DFT results

At the SevenNet-l3i5 (machine-learned potential) level, ordered Na0.5Li0.5BC (P-3m1) (periodic 3/3 multilayer) shows a volume of 9 Å³ per atom.
At the PBEsol level, Ag8 Bi2 In1 Sb1 (P-4m2) (periodic 2/2 multilayer) shows a formation energy of 0.0 eV per atom.
At the HSE06 level, ordered In2Se0.5S0.5 (Amm2) shows a formation energy of -0.3 eV per atom.
According to PET-OMat-S (machine-learned potential), Co4 Pt1 W1 (F-43m) has a shear modulus (Hill average) of 92.51 GPa, a Young's modulus (Hill average) of 236.2 GPa, an elastic constant C11 of 298.2 GPa, an elastic constant C12 of 115.6 GPa, an elastic constant C44 of 93.31 GPa and a highest zone-centre vibration of the computed cell of 384.1 cm⁻¹.
According to r²SCAN, Ag1 Cu1 Mg4 Ru2 (P4/mmm) (periodic 1/1 multilayer) has a volume of 15 Å³ per atom.
At the HSE12s level, ordered In2Te0.5S0.5 (Amm2) shows a volume of 28 Å³ per atom.
According to WC, ordered Zr0.5Hf0.5Si (Pmn21) has a density of states within about 0.4 eV of the Fermi level of 0.302 states/eV per atom.
According to PET-OMAD-S (machine-learned potential), Pd4 W1 (I4/m) has a shear modulus (Hill average) of 90.44 GPa, a Young's modulus (Hill average) of 240.3 GPa, an elastic constant C11 of 329.9 GPa, an elastic constant C12 of 162.7 GPa, an elastic constant C13 of 200.2 GPa and an elastic constant C33 of 321.7 GPa.
At the r2SCAN+D3(BJ) level, HfMoTa2O8 (P2/m) (1 + 1 superlattice) shows a volume of 13 Å³ per atom.
At the SCAN level, inverse perovskite Sc3InN shows a density of states within about 0.4 eV of the Fermi level of 0.457 states/eV per atom.
According to r²SCAN, ordered CoTe0.5Se0.5S (P21) (periodic 2/2 multilayer) (remark: doubtful: the cells may be in different spin or electronic states, so their differences needn't come from the stated change) has a formation energy of -0.2 eV per atom.
At the PBEsol level, Ga2 Ni1 Ru1 Sc2 (Pmma) (periodic 2/2 multilayer) shows a volume of 15 Å³ per atom.